compound; functional; direction-averaged hole mass m_h (harmonic mean) [m_e]
orthorhombic cadmium diphosphide; AM05; 0.545